DFT results

| crystal | system | method | remark | energy of mixing from SnS2 and SnSe2 as such sheets [meV/atom] |
|---|---|---|---|---|
| SSeSn | nanosheet | LDA (VWN) | doubtful: it includes the strain energy of another functional's geometry | 5.488 |